Computed values

SevenNet-l3i5+D3(BJ) (machine-learned potential) predicts that OsCa2O6 (P-3) has an enthalpy of formation of -1.88 eV/atom.
PET-MAD-S 1.6 (machine-learned potential) predicts that InRh3CaGe (P-6m2) has a min. optical phonon freq. at Γ (imag. as negative) of 29.16 cm-1.
PBEsol+SOC gives TiCuAl2 (P4mm) a mean density of states in a window of roughly ±0.2 eV centred on EF of 0.675 states/eV per atom and an average vF of 3.726 10⁵ m/s.
r²SCAN+D3(BJ) predicts that Zn3AsBr3 (Pm) has an atomic volume of 26.7 A^3/atom.
optB88-vdW predicts that ScGe2SbSe5 (Cm) has an atomic volume of 26.3 A^3/atom.
DFT (PBEsol) gives Na (Im-3m) (-0.75% biaxial strain in the (111) plane) an ab-plane electron-phonon resistivity at room temperature of 3.549 μΩ-cm, a phonon-limited resistivity along the c axis at room temperature of 3.659 μΩ-cm, an electron-phonon mass enhancement parameter λ of 0.193 and an electronic mean free path ℓ at room temperature of 38.71 nm. As measured, unstrained Na (Im-3m) has a resistivity of 4.3 μΩ cm (273 K), a resistivity of 4.2 μΩ cm (DC) and an electron–phonon coupling constant of 0.16 (recommended thermodynamic lambda).
r²SCAN+D3(BJ) gives PtSn2NbSe8 (P2/m) an atomic volume of 24.7 A^3/atom.
hybrid DFT (HSE06) gives BiLaSrS (R3m) a computed energy gap of 0.39 eV.
DFT (PBEsol) gives AlCo4Nb (F-43m) an enthalpy of formation of -0.27 eV/atom.
MACE-MPA-0 (machine-learned potential) predicts that ordered Hg0.2Zn0.8Te (R3m) (+1.5% axial strain in the [1-100] direction) (remark: without LO-TO splitting) has an ω_max(Γ) of 177 cm-1.
r²SCAN+D3(BJ)-ATM gives Al3ScZn2O8 (R-3m) a harmonic mean of the directional hole effective masses of 1.327 m₀.
SevenNet-l3i5 (machine-learned potential) predicts that Ga2TaBiO8 (Cmmm) (remark: without LO-TO splitting) has an ω_max(Γ) of 755 cm-1.